Simulation summary

Within r²SCAN, intergranular diffusion of Ar along the Σ5 (310)[001] symmetrical tilt boundary in fcc Rh (remark: this method missed its lab check) is found to have a segregation energy from its most stable site in bulk Rh (negative if bound) of -2.09 eV. Within PBEsol, In transport along the coincidence interface of Rh(111) with α-Al2O3(0001), Al-terminated (3:1 surface unit cells, twist angle 30°, in-plane strain in Al2O3 of -2.2% and -2.2%) (remark: the same calculation in r2SCAN missed its lab check; an idealized interface; the cell's two interfaces act on each other across the thin layer) is found to have a segregation energy from its most stable site in bulk Rh (negative if bound) of -0.33 eV.